ordered In0.25Ga0.75Ni (R-3m) (+1.5% [11-20] uniaxial strain) was studied in GGA-PBEsol, where its computed VBM–CBM gap equals 0.00 eV.
Ca3MgN2Sb2Zn2 (Pm) (using the Ca3MgZn2N2As2 cell parameters) was studied in GGA-PBEsol, where its computed VBM–CBM gap equals 0.00 eV.
Within GGA-PBEsol, NiPd3Sb6Sn2 (R-3) (+0.5% (10-10) biaxial strain) is found to have a computed VBM–CBM gap of 0.00 eV.
L10 RhV (under 3 GPa) was studied in SCAN, where its computed VBM–CBM gap equals 0.00 eV.